Calculated properties

| Compound | Space group | Case | Theory | Remark | Result |
|---|---|---|---|---|---|
| Au4InSb3O8 | R-3m | - | r²SCAN-L | doubtful: it includes the strain energy of another functional's geometry | mixing enthalpy with respect to R-3m AuInO2 and R-3m AuSbO2 -12.74 meV atom⁻¹ |
| Sc4ZrPd5 | P4/mmm | point defect Mg_Sc (site 2 of 2), 12.5% Mg-doped | DFT (PBEsol) | - | density of states within about 0.4 eV of the Fermi energy 0.737 states/eV per atom |
| 3R-copper gallium oxide | - | point defect Mo_Ga, 14.3% Mo-doped | HSE06 hybrid DFT | - | lattice parameter a 3.027 Å; cell length c 17.14 Å; mean distance between the dopant and its 6 nearest neighbours 2.102 Å; relative change in mean atomic volume 2.673 % |
| ScNiP | Pnma | (001) facet, 10.5-Å-thick slab | r2SCAN meta-GGA | - | nearest-neighbor distance averaged over all atoms 2.402 Å; separation of the film's two opposite outermost atomic planes 9.555 Å; shortest interatomic contact 2.235 Å |